Computed values

Sc2AgP2O [C2/m] was studied in PBEsol, where its Debye temperature from elastic constants equals 396.4 K.
RbNaZn2Sb2 [P-3m1] was studied in PBEsol, where its Debye temperature from elastic constants equals 223.3 K.
Sc3InGaN5 [Imm2] was studied in PBEsol, where its Debye temperature from elastic constants equals 664.8 K.
ZrTaSn2S8 [C2/m] was studied in PBEsol, where its Debye temperature from elastic constants equals 256.5 K.
Within PBEsol, BaLiCu2 [R3m] is found to have a Debye temperature from elastic constants of 177.5 K.
Within PET-MAD-S 1.6 (machine-learned potential), K2LaBiSe4 [P2/m] is found to have a Debye temperature from elastic constants of 209.9 K.
Cd4BeS4Se [R3m] was studied in PBEsol, where its Debye temperature from elastic constants equals 212.3 K.
NiPtSb2 [P-3m1] was studied in PBEsol, where its Debye temperature from elastic constants equals 254.4 K.
Cd2VO4 [C2/m] was studied in MACE-MPA-0 (machine-learned potential), where its Debye temperature from elastic constants equals 335.2 K.
NbPd [P4/mmm] was studied in LDA, where its Debye temperature from elastic constants equals 385.1 K.
NaVOBr3Cl [P1] was studied in rVV10, where its Debye temperature from elastic constants equals 200.5 K.
RbKTl2Br4 [P2/m] was studied in PET-MAD-S 1.6 (machine-learned potential), where its Debye temperature from elastic constants equals 120.8 K.
Cu2CdGeS3Se [Cm] was studied in PET-OMat-S (machine-learned potential), where its Debye temperature from elastic constants equals 277.9 K.
RbNaAuBi [Ama2] was studied in PBEsol, where its Debye temperature from elastic constants equals 102.7 K.
Within PBEsol, V5Ge [Cmmm] is found to have a Debye temperature from elastic constants of 447.9 K.
Within PBEsol, TiIrCu2 [P4/mmm] is found to have a Debye temperature from elastic constants of 353.1 K.